First-principles data

lead metastannate (PbSnO₃) (space group Cmcm, orthorhombic) / hybrid DFT (HSE06) / E_form: -1.4 eV per atom
hafnium oxide Hf₄O (space group Pm3̄m, cubic) / DFT-LDA / E_form: -1.2 eV per atom
Cu₂HgIn₂Se₄S (space group Cm, monoclinic) / DFT (PBEsol) / E_form: -0.4 eV per atom
TiCu2Ga (space group Fm-3m) / DFT-LDA / E_form: -0.3 eV per atom
stannite-type Cu₂CdSiTe₄ / BEEF-vdW / E_form: -0.2 eV per atom
intermetallic La₃RuZn₂ (space group P4/mmm, tetragonal) / SevenNet-l3i5 (machine-learned potential) / E_form: -0.3 eV per atom
Hf₃GeSn₂ (space group P3m1, trigonal) / DFT-LDA / E_form: 0.0 eV per atom
Mg2InHf3Ir6 (space group Immm) / optPBE-vdW / E_form: -0.8 eV per atom
RaP₂O₆ (space group P3̄1m, trigonal) / hybrid DFT (HSE06) (remark: doubtful: it includes the strain energy of another functional's geometry) / E_form: -2.4 eV per atom
yttrium tantalum niobium selenide Y₂TaNbSe₈ (space group C2, monoclinic) / PET-OMAD-S (machine-learned potential) / E_form: -1.1 eV per atom
In₂SiS (space group I4̄2d, tetragonal) / DFT-LDA (remark: doubtful: it includes the strain energy of another functional's geometry) / E_form: -0.2 eV per atom
hafnium gallium arsenide HfGaAs (space group P4/nmm, tetragonal) / PET-OMat-S (machine-learned potential) / E_form: -0.6 eV per atom
scandium gallium aluminum phosphide Sc₂GaAl₃P₆ (space group P31m, trigonal) / PET-OMat-S+D3(BJ) (machine-learned potential) / E_form: -0.6 eV per atom
intermetallic BaLa₂Fe (space group R3m, rhombohedral) / DFT (PBEsol) / E_form: 0.2 eV per atom
intermetallic NiCuGaAl (space group F4̄3m, cubic) / GAM / E_form: -0.4 eV per atom
ScCu4In (space group F-43m) / hybrid DFT (HSE06) (remark: doubtful: it includes the strain energy of another functional's geometry) / E_form: -0.3 eV per atom
molybdenum vanadium boride MoVB₄ (space group P6/mmm, hexagonal) / DFT (r2SCAN) / E_form: -0.5 eV per atom
strontium zinc oxide Sr₄ZnO₅ (space group I4/mmm, tetragonal) / MACE-MPA-0 (machine-learned potential) / E_form: -2.5 eV per atom
sodium indium gallium hydride Na₂InGaH₄ (space group Amm2, orthorhombic) / DFT-LDA / E_form: -0.2 eV per atom
potassium lithium tin telluride K₂Li₂SnTe₄ (space group C222, orthorhombic) / DFT (PBEsol) / E_form: -0.7 eV per atom
francium titanium chloride Fr₂TiCl₆ (space group Fm3̄m, cubic) / BEEF-vdW / E_form: -2.0 eV per atom
PbSi₃CGe₃ (space group Pmm2, orthorhombic) / hybrid DFT (HSE06) / E_form: 0.3 eV per atom
zirconium cobalt germanide Zr₃Co₄Ge₄ (space group Immm, orthorhombic) / hybrid DFT (HSE06) / E_form: -0.5 eV per atom
intermetallic FeRhNi (space group I4mm, tetragonal) / SevenNet-l3i5 (machine-learned potential) (remark: doubtful: it relaxed to a cell whose proportions differ from the given one's by over 8%) / E_form: -0.1 eV per atom